amorphous InGaZnO4 of low density (5.24 g/cm³), Ga atom (bonded to 5 O at 1.85 to 2.15 Å), defect-free, quenched sample 2 by r2SCAN with semicore states (remark: such values missed their lab check; a learned potential made the glass) -> nuclear quadrupole coupling constant C_Q of ⁷¹Ga -18.7 MHz